Calculated properties

Q: What does a mean-field microkinetic model on optB88-vdW//rev-vdW-DF2 (worse than guessing on published processes) give for thermal atomic layer deposition of CoSi on the Co/Si-terminated (100) surface of CoSi by sequential exposure to Co(acac)2 and SiH₂Cl₂ (doses: 10 Pa for 2 s then 100 Pa for 10 s, with 5 s purges, acac: acetylacetonate) (remark: this model missed its lab check; growth from the precursor alone may be false; the model has no sink for the precursor's carbon, so any that stays limits growth; some by-products' volatility is assumed; self-limited growth, off the film's composition)?
A: The net per-cycle Co growth at 400 °C is 2.1 atoms/nm² and the net per-cycle Si growth at 400 °C is 4.2 atoms/nm².

Task: estimate the a mean-field microkinetic model on rev-vdW-DF2 (worse than guessing on published processes) result for thermal ALD of CoSi2 on Si-terminated CoSi2(111) from CoCp(CO)2, then SiH4, then H2 (doses: 10 Pa for 2 s then 100 Pa for 10 s then 100 Pa for 10 s, with 5 s purges) (remark: this model missed its lab check; growth from the precursor alone may be false; the model has no sink for the precursor's carbon, so any that stays limits growth; no growth of CoSi2, with solid SiC favoured; that may be false, as this functional puts deposition too far uphill).
Answer: net per-cycle Co growth at 100 °C 0.00 atoms/nm² and net per-cycle Si growth at 100 °C 0.00 atoms/nm²